Simulation summary

## Sr3PdGa10O20 [No. 12]
r2SCAN shifted to the HSE06 gap results
refractive index at 589 nm (perpendicular to the bc plane): 1.85
refractive index at 589 nm (along b): 1.89
refractive index at 589 nm (along c): 1.93

## YScW2N6 [No. 15]
r²SCAN results
energy of formation: -1.2 eV/atom

## Tl2ZnSnSe4 [I-42m]
HSE06 results
theoretical least direct gap: 0.96 eV
theoretical band gap with spin-orbit coupling: 0.76 eV
theoretical least direct gap with spin-orbit coupling: 0.76 eV

## Sr2Cu(BO3)2 [No. 14]
r²SCAN results
site moments (Cu): 0.66 μB